PBEsol gives rhombohedral CdSc4Sb4Se (R3m) (remark: doubtful) a mh* (harmonic average over directions) of 1.446 m_e. revTPSS predicts that rhombohedral Rb2CaSe2O8 (R-3m) (on the lattice of Rb2PbSe2O8) (remark: doubtful) has a mh* (harmonic average over directions) of 5.655 m_e. GLLB-SC gives OII-HfO2 (+3% biaxial strain in the (001) plane, other dimensions held) a mh* (harmonic average over directions) of 1.255 m_e. r²SCAN predicts that tetragonal MgB2GeN4 (I-42m) (remark: doubtful) has a mh* (harmonic average over directions) of 0.684 m_e. TASK gives alpha-N (Pa-3) (-3.6% uniaxial strain along [110], other dimensions held) (remark: doubtful) a mh* (harmonic average over directions) of 8.232 m_e. r2SCAN+D3(BJ) predicts that monoclinic C10H12N2 (P2_1/c) (at 1 GPa) has a mh* (harmonic average over directions) of 1.720 m_e. r2SCAN+D3(BJ)-ATM predicts that monoclinic C2N2O6Se2 (C2/c) (on the lattice of C2N2O6S2) (remark: doubtful) has a mh* (harmonic average over directions) of 3.240 m_e. PBEsol predicts that monoclinic InGa5Al2As8 (C2) (at 1.5 GPa) has a mh* (harmonic average over directions) of 0.121 m_e. WC gives tetragonal Sr2Ca2Bi2Se (I4/mmm) a mh* (harmonic average over directions) of 0.139 m_e. PBEsol predicts that rhombohedral KB2AsO6 (R-3) (remark: doubtful) has a mh* (harmonic average over directions) of 3.091 m_e. HISS gives orthorhombic C4H10N2O4 (Pccn) (-2% biaxial strain in the (010) plane) (remark: doubtful) a mh* (harmonic average over directions) of 2.902 m_e. LDA gives C14H8N2Se3 (Pca21) (at 8 GPa) a mh* (harmonic average over directions) of 1.058 m_e. rVV10 predicts that cubic CSe2 (Pa-3) (at 0.5 GPa) has a mh* (harmonic average over directions) of 0.965 m_e. PBEsol gives rhombohedral Cs3K2AuAs2 (R-3m) (remark: doubtful) a mh* (harmonic average over directions) of 1.050 m_e. r2SCAN+D3(BJ) predicts that tetragonal SbOBr (P4/nmm) (+4.5% biaxial strain in the (001) plane) (remark: doubtful) has a mh* (harmonic average over directions) of 0.860 m_e. r²SCAN predicts that tetragonal Rb2Li2SeTe (P4mm) (remark: doubtful: two programs disagree under PBEsol) has a mh* (harmonic average over directions) of 0.902 m_e.